| Formula | Space group | Case | Theory | Remark | Surface energy per unit area [J/m2] | measured |
|---|---|---|---|---|---|---|
| wolframite-type ScTaO4 | P2/c | (001) surface, 5.2 Å film | PBE | - | 1.13 | - |
| hexagonal close-packed Mg(0001) surface | - | film thickness 12.8 Å | PBEsol | - | 0.59 | Mg (P63/mmc): mean surface energy 0.79 J/m² |
| HfOS(001) surface | #198 | film thickness 8.4 Å | LDA | doubtful: it includes the strain energy of another functional's geometry | 1.80 | - |
| vacancy-ordered double perovskite Cs2PbCl6(110) surface | #225 | film thickness 7.7 Å | PBE+D3(BJ) | doubtful: it includes the strain energy of another functional's geometry | 0.17 | - |
| ordered PdGe0.5Si0.5(100) surface | #31 | film thickness 5.2 Å | PBE | - | 1.09 | - |
| MnP-type NiSi(100) surface | - | film thickness 5.2 Å | PBEsol | doubtful: it includes the strain energy of another functional's geometry | 2.41 | - |
| CsCl-type IrGa | Pm-3m | (110) surface, 10.8 Å film | PET-OMat-S (machine-learned potential) | - | 1.07 | - |
| gold oxide (Au2O3) | #43 | (010) facet, film thickness 9.6 Å | PBE | doubtful: it includes the strain energy of another functional's geometry | 1.11 | - |
| InI | Cmcm | (001) surface, 11.7 Å film | PBE | doubtful: it includes the strain energy of another functional's geometry | 0.11 | - |
| L1₁-ordered PtCu(11-20) surface | - | film thickness 9.5 Å | PBE | doubtful: it includes the strain energy of another functional's geometry | 1.82 | - |
| VMoGe4 | P21/m | (100) surface, 12.6 Å film | PBE | doubtful: it includes the strain energy of another functional's geometry | 1.66 | - |
| SiO2(110) surface | #82 | film thickness 6.3 Å | PBE | - | 1.59 | SiO2 (phase not stated): mean surface energy 0.287 J/m² (surface free energy in vacuo) |